Simulation summary

Within r2SCAN meta-GGA, Zr-Cu-Ni-Nb-Ti metallic glass (20 at.% Cu, 20 at.% Ni, 15 at.% Nb and 15 at.% Ti, balance Zr) (remark: a learned potential made the glass; this method failed its lab check) is found to have a total thermal conductivity at 300 K of 5.09 W/(m K), an electronic thermal conductivity at 300 K of 4.44 W/(m K) and a vibrational thermal conductivity at 300 K of 0.65 W/(m K).
Within r2SCAN meta-GGA, Ta-Ir-Si metallic glass (21 at.% Ir and 14 at.% Si, balance Ta) (remark: a learned potential made the glass; this method failed its lab check) is found to have a total thermal conductivity at 300 K of 4.41 W/(m K), an electronic thermal conductivity at 300 K of 3.92 W/(m K) and a vibrational thermal conductivity at 300 K of 0.49 W/(m K).
W-Zr-B metallic glass (13 at.% Zr and 10 at.% B, balance W) was studied in r2SCAN meta-GGA (remark: a learned potential made the glass; this method failed its lab check), where its total thermal conductivity at 300 K equals 5.25 W/(m K), its electronic thermal conductivity at 300 K equals 4.71 W/(m K) and its vibrational thermal conductivity at 300 K equals 0.54 W/(m K).